DFT results

r2SCAN-D4/SMD//B3LYP-D4 gives the aqueous Si(OH)₃-C(SiH₃)₃ + H₃O⁺ acid hydrolysis reaction (Si–C cleavage, cluster model of SiC or SiCO) (3 added explicit waters, c(etchant) = 1 mol/L, along the associative path) (remark: this method missed its lab check; the change with temperature is unreliable; probably too high, as the hydronium must stay beside the bond) a log10 of the reaction rate per bond in 1/s from the Eyring equation at 80 °C with 1 M etchant of -12.8 and a log10 of the reaction rate per bond in 1/s from the Eyring equation at 160 °C with 1 M etchant of -10.0.
PBE0-D3(BJ)/SMD//B3LYP-D4 gives Si–C bond hydrolysis of the low-k SiCOH model cluster Si(OSiH₃)₃-CH₃ in liquid water (3 additional explicit water molecules, pure water, associative mechanism) (remark: this method missed its lab check; the change with temperature is unreliable) a log10 of the Eyring rate constant per bond (s⁻¹) in pure water at 80 °C of -18.4 and a log10 of the Eyring rate constant per bond (s⁻¹) in pure water at 160 °C of -14.5.
PBE0-D3(BJ)/SMD//B3LYP-D4 predicts that the aqueous cleavage of the Ge-Si bond of GeH-Si at a corner of a ten-atom cage cut from silicon and capped with H, as on a (111) face, with Si elsewhere (a cluster model of SiGe) by OH⁻ (adduct-free direct pathway, 1 M etchant, 3 added explicit waters) (remark: this method missed its lab check; the change with temperature is unreliable; ωB97M-V's barriers for Ge and SiGe are far above those from measured etch rates) has a log10 of the reaction rate per bond in 1/s from the Eyring equation at 80 °C with 1 M etchant of -8.0.
ωB97M-V/C-PCM//B3LYP-D4 gives F⁻-induced Si–N bond scission in Si(NH₂)₃-NH₂ (a cluster representing silicon nitride) in water (3 added explicit waters, c(etchant) = 1 mol/L, along the associative path) (remark: this method missed its lab check; the change with temperature is unreliable; ωB97M-V's Si-N barriers are far below those from measured etch rates) a log10 of the reaction rate per bond in 1/s from the Eyring equation at 80 °C with 1 M etchant of -0.2.
ωB97M-V/C-PCM//B3LYP-D4 predicts that attack of HF₂⁻ in water that cleaves the Si–N bond at the SiF-NH corner of a Si₄(NH)₆ cage (a model of silicon nitride with the other corners H-capped) (3 added explicit waters, c(etchant) = 1 mol/L, along the associative path) (remark: this method missed its lab check; the change with temperature is unreliable; ωB97M-V's Si-N barriers are far below those from measured etch rates) has a log10 of the reaction rate per bond in 1/s from the Eyring equation at 80 °C with 1 M etchant of 4.0.
r2SCAN-D4/SMD//B3LYP-D4 predicts that aqueous-phase scission of the tungsten–oxygen bond in WO₂(OH)-OWO₂OH (a molecular model for WO₃) by the Cl⁻ ion (3 additional explicit H₂O, etchant at 1 mol L⁻¹, path starting with binding of the new group at the metal center) (remark: this method missed its lab check; the change with temperature is unreliable; the metal has fewer neighbors than in many solids, so may react far more easily than its film; the metal may hold too few waters; ωB97M-V's barriers on metals are below measured ones; forms with a further bridge, which can be much lower, were left out) has a log10 of the reaction rate per bond in 1/s from the Eyring equation at 80 °C with 1 M etchant of 7.2.
DLPNO-CCSD(T)/CBS//B3LYP-D4 plus ωB97M-V/SMD solvation predicts that the aqueous oxidation of the Ge-Si bond of GeH2(SiH3)-SiH3 (a cluster model of SiGe) by HO2⁻ (2 further explicit waters, etchant at 1 mol/L, multistep oxidation) (remark: this method missed its lab check; the change with temperature is unreliable; ωB97M-V's barriers for Ge and SiGe are far above those from measured etch rates) has a log10 of the reaction rate per bond in 1/s from the Eyring equation at 80 °C with 1 M etchant of 5.6.
PBE0-D3(BJ)/SMD//B3LYP-D4 predicts that aqueous-phase scission of the silicon–oxygen bond in Si(OH)F₂-OSiH₃ (a molecular model for SiO₂) by the F⁻ ion (6 added explicit waters, c(etchant) = 1 mol/L, along the associative path) (remark: this method missed its lab check; the change with temperature is unreliable) has a log10 of the reaction rate per bond in 1/s from the Eyring equation at 80 °C with 1 M etchant of 5.1.